First-principles data

With PBEsol, we obtain for PZT 50/50 (space group Amm2, #38) (+3% biaxial strain in the (001) plane) a longest Pb bond length in the first coordination shell of 2.704 Å and an out-of-plane strain ε⊥ for the (001) orientation of -2.486 %.